Computed values

Mo3NbS8 (Pmm2) was studied in LAK, where its DOS near E_F (about ±0.4 eV) equals 0.222 states/eV per atom.

HfMoO4 (P2_1/c) was studied in DFT-PBEsol, where its DOS near E_F (about ±0.4 eV) equals 0.313 states/eV per atom, its degree of spin polarisation around E_F equals 62.92 % and its highest spin moment of any atom equals 1.623 μB.

Within DFT (r2SCAN), Ta6NbC7 (R-3m) (at 3 GPa) is found to have a DOS near E_F (about ±0.4 eV) of 0.302 states/eV per atom.

Within GFN1-xTB (tight binding), TiMo2ReS8 (Pmm2) (+0.5% biaxial strain in the (010) plane) is found to have a DOS near E_F (about ±0.4 eV) of 0.579 states/eV per atom.